Calculated properties

HSE06 run on monoclinic ZrO2, Ca_Zr-Nb_Zr complex, ground-state structure at each charge state q (remark: the supercell may bias an open shell's anisotropy; not checked against measurements) finished: lowest eigenvalue of the elastic dipole tensor in charge state -2, with the Fermi level at the VBM (positive for lattice expansion) = 0.5 eV, intermediate principal double-force moment of the defect (elastic dipole, positive = expansive), charge -2, Fermi level at the top of the valence band = 6.2 eV, maximum eigenvalue of the elastic dipole tensor Pij for q = -2 and EF = E_VBM (positive = expansive) = 13.0 eV
optB88-vdW on rev-vdW-DF2 geometries run on adsorbate-free Al(111) surface, ordered monolayer of the alkyne C8H6 (R-C≡CH → RCC* + ½ H2, R = phenyl), grafting density 3.63 molecules/nm², 1 per simulation cell (remark: this kind of calculation missed its lab check; such changes were mostly too negative; noisy by about 0.05 eV; a thicker slab binds a little more weakly) finished: work function change upon coating = -0.95 eV
r2SCAN run on ScAl2 [Fd-3m] (remark: not checked against measurements) finished: bulk Sharvin conductance per unit area in the [1-10] direction at room temperature = 0.544 ×10¹⁵ S/m²
r²SCAN with half a core hole run on amorphous In-Ga-Zn oxide (In:Ga:Zn = 2:1:1), O atom (neighbours Ga at 1.89 Å (which has 3 O), Zn at 1.98 Å (4 O), In at 2.09 Å (5 O); 2.6 Å from the defect) at an O vacancy (charge 0; the missing O was bonded to 2 In and 1 Ga; nearest metals Ga at 1.6 Å, In at 1.7 Å, In at 2.2 Å, Zn at 3.8 Å and In at 3.9 Å) (remark: such values missed their lab check; a learned potential made the glass) finished: E_onset(with defect) − E_onset(without defect) for the same atom's O K-edge absorption = -1.11 eV, E_centroid(with defect) − E_centroid(without defect) for the same atom's O K-edge absorption = -0.29 eV
r²SCAN on HSE06 geometries run on GaN, Sc_Ga-V_N complex, charge +2, spin 1/2, about Cs symmetry, nucleus: Ga with 3 N at 1.88 to 1.89 Å, 3.35 Å from the atom with the most spin (remark: the isotropic part lacks core polarization; in a test radical the isotropic part was over 25% off the all-electron value) finished: isotropic hyperfine parameter a(⁶⁹Ga) = -34.6 MHz, ⁶⁹Ga anisotropic hyperfine parameter b (A∥ = a + 2b) = 19.2 MHz
r²SCAN+rVV10 run on a free-standing (100) film of 6 cation layers cut from polar orthorhombic (Pca21) Hf0.5Zr0.5O2, polar axis c, Hf and Zr in alternate planes, 1×2 cell, bare, doped with 1 Ce for Hf per 51 Å² cell, dopants in the middle layers (remark: not checked against measurements) finished: dopant-induced mean bond-vector change of cation layer 1 (layers counted from the face with the higher vacuum level prior to doping) = 0.01 Å, dopant-induced mean bond-vector change of cation layer 2 (layers counted from the face with the higher vacuum level prior to doping) = 0.01 Å, dopant-induced mean bond-vector change of cation layer 3 (layers counted from the face with the higher vacuum level prior to doping) = 0.04 Å, dopant-induced mean bond-vector change of cation layer 4 (layers counted from the face with the higher vacuum level prior to doping) = 0.09 Å, dopant-induced mean bond-vector change of cation layer 5 (layers counted from the face with the higher vacuum level prior to doping) = 0.06 Å, dopant-induced mean bond-vector change of cation layer 6 (layers counted from the face with the higher vacuum level prior to doping) = 0.02 Å
harmonic transition-state theory on rev-vdW-DF2 run on the reaction CH3C(C)NCCH2* → CH3CC* + CH2CN* on Al/Cu-terminated η2-CuAl(001) (axes b < c < a) (remark: this method missed its lab check on barriers) finished: decadic logarithm of the forward rate coefficient in s⁻¹ at 200 °C = 0.4, decadic logarithm of the forward rate coefficient in s⁻¹ at 300 °C = 2.9, decadic logarithm of the forward rate coefficient in s⁻¹ at 400 °C = 4.6, log10 of the reverse reaction rate per site in s⁻¹ at unit coverages and 300 °C = 1.1
PBEsol run on α-cristobalite SiO2(101) with 4.9 single silanols per nm², band of the twist of SiH2 bonded to I and O (mixed with the rock of SiH2 bonded to I and O; one mode per cell) at the reacting site before the step O-SiH2I* + H2O → O-SiH2(OH)* + HI (earlier: SiH2I2 binds at O-H and loses I as HI), 1.6 nm² cell (remark: not checked against measurements; rough, from few k-points) finished: per-cell infrared absorption intensity summed over x and y in the surface plane = 9.6 km/mol
r2SCAN run on a-In-Ga-O (cation ratio In:Ga = 1:1), Ga atom (bonded to 4 O; 3.96 Å from the defect) at an O vacancy (charge +2; the missing O was bonded to 1 In and 2 Ga; nearest metals Ga at 2.1 Å, In at 2.3 Å, Ga at 2.4 Å, Ga at 3.0 Å and In at 3.5 Å) (remark: not checked against measurements; a learned potential made the glass; without the cell's charged background, about 0.2 eV higher per unit of positive charge; with the core hole its sign may differ) finished: initial-state gallium 1s core-electron binding energy minus its mean value in the film without defects = 0.05 eV, Ga 1s BE shift (initial state only, same atom, defective minus pristine) = 0.32 eV
LDA on r²SCAN+rVV10 geometries run on MFM capacitor of P4mm-phase PbZr0.5Ti0.5O3 (001) with its O-terminated IrO2(101) top and bottom electrodes shorted, 11 cation planes thick, ending in PbO, ordered alloy, rutile IrO2 strained to fit the film, single domain (remark: the same calculation in HSE06 missed its lab check; the electrode is strained by up to 5.9%; an interface reacted) finished: electron Schottky barrier height with polarization pointing away from the interface = 1.39 eV, electron barrier Φe at the interface with positive bound polarization charge = 0.97 eV, p-type SBH (polarization away from the interface) = 0.95 eV, hole barrier height for polarization directed toward the interface = 1.37 eV
r²SCAN+rVV10 + transition-state theory with a kT/h prefactor run on normal Ge-Ge bond close to the Ge(001)/GeO2 interface in model 2, 0.0 Å into the Ge from interface 1, total charge 0, reaction: Ge-Ge + HF → Ge-F + H-Ge (remark: one path at one site in one model; may include a change elsewhere in the stack; the products have a lower arrangement; not checked against measurements) finished: log10(k_reverse [s⁻¹]) at 125 °C, incl. ZPE = -0.2, log10(k_reverse [s⁻¹]) at 400 °C, incl. ZPE = 5.4
ωB97M-V/C-PCM//B3LYP-D4 run on the aqueous oxidation of the Ge-Ge bond of GeH(GeH3)2-GeH3 (a cluster model of germanium) by peracetic acid with HF, 3 further explicit waters, etchant at 1 mol/L, its parts already together, one-step oxidation (remark: this method missed its lab check; B3LYP-D4 and ωB97M-V disagree, so the saddle may be misplaced; probably too high, as this functional overestimates saddles with a long O-O bond; ωB97M-V's barriers for Ge and SiGe are far above those from measured etch rates) finished: free energy of activation ΔG_act (25 °C, max. rise from reactants or any prior minimum) = 159.6 kJ/mol, per-bond log10 TST rate (rate in s⁻¹) for 1 M preassociated etchant at T = 25 °C = -15.2
PBE0-D3(BJ)/SMD//B3LYP-D4 with no outer waters and a literature proton hydration energy run on [Co(HSO4)(H2O)5]2+ = [Co(SO4)(H2O)5]+ + H+ (aqueous), ligand, in any protonation state: sulfate (remark: the same calculation in ωB97M-V/SMD missed its lab check; the method's mean absolute error on like measurements is 4.1 log units) finished: −log Ka at 25 °C = -9.8
RPBE + transition-state theory with a kT/h prefactor run on O vacancy near the interface of SiO2 on Si0.5Ge0.5(001) strained to Si, 0.9 Å into the Si0.5Ge0.5 from interface 1, total charge 0, reaction: Si-Si + H2O → Si-OH + H-Si (remark: one path at one site in one model; the bonds that change differ from those named; the reactants have a lower arrangement; not checked against measurements) finished: order of magnitude, log10(k/s⁻¹), of the forward rate with zero-point vibrational energy correction at 125 °C = 8.0, order of magnitude, log10(k/s⁻¹), of the forward rate with zero-point vibrational energy correction at 400 °C = 10.3
r²SCAN on r²SCAN+rVV10 geometries run on isolated slab with 6 metal-atom layers built from bulk P21/c ZrO2 in the (-111) orientation, bare, defects per 44 Å²: 2 Lu on Zr and 1 V_O, dopant position: cation layer 2 (surface = 1) (remark: the same calculation in r2SCAN+rVV10 missed its lab check; includes a move of the O vacancy to the surface) finished: ΔE_seg(Lu) relative to the middle of the film, < 0 if favorable = -0.501 eV per Lu
DD-r²SCAN run on C-type Y2O3, Ca_Y-N_O complex, ground-state structure at each charge state q (remark: the supercell may bias an open shell's anisotropy; not checked against measurements) finished: lowest eigenvalue of the elastic dipole tensor in charge state +1, with the Fermi level at the VBM (positive for lattice expansion) = -2.8 eV, intermediate principal double-force moment of the defect (elastic dipole, positive = expansive), charge +1, Fermi level at the top of the valence band = 4.4 eV, maximum eigenvalue of the elastic dipole tensor Pij for q = +1 and EF = E_VBM (positive = expansive) = 9.9 eV
HSE06 run on ferroelectric orthorhombic HfO2, Al_Hf-H_i complex, charge +1, spin 1/2, about C1 symmetry, nucleus: O with 1 H at 0.98 Å, 1 Al at 1.94 Å and 2 Hf at 2.37 to 2.57 Å, 2.73 Å from the atom with the most spin (remark: a lower, rearranged state exists; the electron may be partly the host's own) finished: smallest-magnitude principal value of the ¹⁷O hyperfine tensor = -2.86 MHz, ¹⁷O principal hyperfine coupling constant (middle by magnitude) = -2.94 MHz, principal component of A(¹⁷O) with the largest absolute value = -14.8 MHz, core correction A1c to the ¹⁷O Fermi-contact hyperfine coupling = 3.02 MHz
PBEsol on r²SCAN geometries run on TaB2 [P6/mmm], Au migration by the vacancy mechanism, on Ta's site, paired with a vacancy of Ta (remark: not checked against measurements; activation energies built on it missed their lab check) finished: Em in the (001) plane = 5.94 eV, upper bound on the migration barrier for three-dimensional diffusion = 8.24 eV, E_saddle,max (solute hops) − E_min (solute–vacancy pair) = 5.94 eV
r2SCAN run on an extra S atom in amorphous WN, in one cell, at the highest saddle of the easiest endless path, with nearby atoms N 2.17, W 2.25, W 2.26, W 2.58, W 2.64, W 2.84 Å away, without zero-point energy (remark: not checked against measurements; an unconverged hop may be higher; for H in metallic glasses such barriers are mostly above the measured ones; a learned potential made the glass) finished: activation energy Qp for permeation from gaseous triplet S2 on a per-atom basis = 3.53 eV
r²SCAN-D4/SMD//B3LYP-D4 run on aqueous Ge–Ge bond scission in the Ge model cluster Ge(GeH3)(OH)F–GeH3 by HF, explicit solvation by 3 further H2O, 1 mol dm⁻³ etchant, by an associative mechanism (remark: this method missed its lab check; in ωB97M-V/SMD it lies below a neighboring minimum, so is no barrier from that side) finished: activation free energy ΔG‡ from the isolated reactants to TS1 at 25 °C (H transfer with formation of the Ge-F bond) = 24.5 kJ/mol, Gibbs energy ΔG of transition state 3 (hydrogen transfer step) with respect to infinitely separated reactants at 25 °C = 113.4 kJ/mol
PBEsol on HSE06 geometries run on bixbyite In2O3, Mg_In-Ti_In complex, charge +1, spin 1/2, on the In site with 6 O at a mean 2.18 Å and the In site with 6 O at a mean 2.19 Å, about C1 symmetry, nucleus: In with 6 O at 2.10 to 2.48 Å, 4.6 Å from the atom with the most spin (remark: a lower, rearranged state exists) finished: e²Qq/h of ¹¹⁵In = -128 MHz, spin density integrated over the atom's Voronoi cell = 0.004 electrons
r²SCAN on PBEsol geometries run on LaAl2 [Fd-3m], atomic site-swapping disorder, long-range order parameter S = 0.01, with 1 fully ordered and 0 fully disordered (remark: the lattice partly rebuilt itself on relaxing; a cell changed shape, which a film might not allow; not fully relaxed) finished: approximate percentage of the projected density of states at EF on La atoms = 76 %, approximate percentage of the projected density of states at EF on Al atoms = 24 %
r2SCAN run on InSb (F-43m) with Sc on 3.12% of the In sites (4.5×10²⁰ cm⁻³), periodic array of neutral dopants, at the undoped r2SCAN+rVV10 lattice, no spin-orbit coupling (remark: not checked against measurements) finished: number of itinerant carriers in the host bands per dopant = 0.00
HSE06 on r²SCAN+rVV10 geometries run on 8-formula-unit anatase TiO2 cell containing 2 substitutional La_Ti and 2 interstitial Li_i, lowest-energy configuration found, zero stress (remark: the same calculation in r2SCAN+rVV10 missed its lab check; the rutile cell is partly reconstructed; the anatase cell is partly reconstructed; these methods wrongly put other TiO2 phases below rutile) finished: E_rel (rutile reference) = -169.7 meV per formula unit